{"compound": "ScTaCo2BiSb", "space_group": "I-4", "method": "r²SCAN", "formation energy [eV/atom]": -0.41}
{"compound": "InC3Te", "space_group": "R-3m", "method": "rev-vdW-DF2", "formation energy [eV/atom]": -0.10}